Simulation summary

gallium(III) nitride, Ir_Ga center, most stable configuration of each charge state / HSE06 (remark: a doubtful electronic state; it may have changed its form; not checked against measurements) / ε(+2/+1) − E_VBM at -2% biaxial (001) strain: 1.255 eV